strontium hafnium fluoride SrHfF6 in Fm-3m, started as R-3 by rev-vdW-DF2 → E − E(Fm-3m) 0.00 meV atom⁻¹